## CsRuNb$_2$Te$_6$ in P2$_1$/m
the learned potential PET-MAD, at its own relaxed structure and not DFT's results
volume after relaxation with a machine-learning potential only: 35.34 Å^3/atom
ML-potential formation energy at its own relaxed geometry: -0.652 eV per atom
energy above the hull after geometry optimization with a machine-learning force field alone: 14 meV per atom

## Y2In3 in P4/m
the learned potential PET-MAD, at its own relaxed structure and not DFT's results
volume after relaxation with a machine-learning potential only: 26.02 Å^3/atom
ML-potential formation energy at its own relaxed geometry: -0.593 eV per atom
energy above the hull after geometry optimization with a machine-learning force field alone: 48 meV per atom

## BiNbO4 in I41/amd
the learned potential PET-MAD, at its own relaxed structure and not DFT's results
volume after relaxation with a machine-learning potential only: 15.63 Å^3/atom
ML-potential formation energy at its own relaxed geometry: -2.182 eV per atom
energy above the hull after geometry optimization with a machine-learning force field alone: 121 meV per atom

## CoSiP in Pmn2$_1$
the learned potential PET-OMATPES, at its own relaxed structure and not DFT's results
volume after relaxation with a machine-learning potential only: 12.88 Å^3/atom
ML-potential formation energy at its own relaxed geometry: -0.326 eV per atom
energy above the hull after geometry optimization with a machine-learning force field alone: 141 meV per atom

## scheelite-type RbIO$_4$
the learned potential PET-MAD, at its own relaxed structure and not DFT's results
volume after relaxation with a machine-learning potential only: 19.07 Å^3/atom
ML-potential formation energy at its own relaxed geometry: -0.677 eV per atom
energy above the hull after geometry optimization with a machine-learning force field alone: 121 meV per atom

## La$_2$In$_3$ in P4/mbm
the learned potential PET-MAD, at its own relaxed structure and not DFT's results
volume after relaxation with a machine-learning potential only: 29.27 Å^3/atom
ML-potential formation energy at its own relaxed geometry: -0.651 eV per atom
energy above the hull after geometry optimization with a machine-learning force field alone: 35 meV per atom

## K$_3$Bi$_5$O$_{12}$ in Pm
the learned potential PET-MAD, at its own relaxed structure and not DFT's results
volume after relaxation with a machine-learning potential only: 15.33 Å^3/atom
ML-potential formation energy at its own relaxed geometry: -1.258 eV per atom
energy above the hull after geometry optimization with a machine-learning force field alone: 33 meV per atom

## MgB2O4 in P21/c
a learned potential, which relaxed it where DFT didn't results
volume after relaxation with a machine-learning potential only: 8.96 Å^3/atom
ML-potential formation energy at its own relaxed geometry: -2.841 eV per atom
energy above the hull after geometry optimization with a machine-learning force field alone: 58 meV per atom